Simulation summary

Ag2HgSI2 (#36), (1 0 0) face, film thickness 13.6 Å / PBEsol / E_vac − E_VBM 5.6 eV
Ge3S2I2 (C2/m), sheet, 2 layers / HISS+SOC / E_vac − E_VBM 5.7 eV
SnPtO4, sheet / HSE06 / E_vac − E_VBM 8.5 eV
magnesium tin cobalt fluoride (MgSnCoF6) (#149), (11-20) face, film thickness 8.0 Å / HISS / E_vac − E_VBM 7.6 eV
HC2N3 (#36), (1 1 0) face, film thickness 3.9 Å / optB86b-vdW / E_vac − E_VBM 6.5 eV
Co2TeO3Cl2 (#11), two-dimensional crystal, 2 monolayers / r²SCAN+rVV10 / E_vac − E_VBM 6.8 eV
baddeleyite-type TiO2, (0 1 0) face, film thickness 7.3 Å / LDA / E_vac − E_VBM 6.0 eV [experiment: TiO2 (phase not stated): ionisation energy = 7.3 eV]
magnesium copper phosphide (MgCuP) (#129), (0 0 1) face, film thickness 18.3 Å / r²SCAN / E_vac − E_VBM 2.9 eV